Calculations on the argon–potassium neutral-atom pair in isolation (lowest-energy spin-unrestricted solution found) with scalar-relativistic r2SCAN yield a Nα − Nβ at R = 2.2 Å of 1, a Nα − Nβ at R = 2.4 Å of 1, a Nα − Nβ at R = 2.6 Å of 1, a Nα − Nβ at R = 2.8 Å of 1, a Nα − Nβ at R = 3 Å of 1 and a Nα − Nβ at R = 3.25 Å of 1.
Calculations on the aqueous equilibrium [Sn(H2O)5]²⁺ + H3SiO4⁻ ⇌ [Sn(H3SiO4)(H2O)3]⁺ + 2 H2O (ligand, in any protonation state: silicate) with PBE0-D3(BJ)/SMD//B3LYP-D4 with 12 explicit outer waters (remark: the same calculation in ωB97M-V/SMD missed its lab check; the method's mean absolute error on like measurements is 2.2 log units) yield a base-10 logarithm of the binding constant K at 25 °C of 6.0.